Simulation summary

PET-OMAD-S (machine-learned potential) predicts that the (001) surface plane of RhTi3 [Cmcm] (thickness t = 17.5 Å) has a surface energy of 2.0 J/m2.

rMS-RPBEl gives the (001) surface of TaSn [P213] (8.1 Å film) (remark: doubtful: it includes the strain energy of another functional's geometry) a surface energy of 1.4 J/m2.

hybrid DFT (HSE06) gives the (001) surface plane of CuPt2 [Cmcm] (thickness t = 9.7 Å) (remark: doubtful: it includes the strain energy of another functional's geometry) a surface energy of 2.0 J/m2.

PET-OMAD-S (machine-learned potential) predicts that Lu3TeSe2H3 [R32] has a formation energy of -1.2 eV/atom.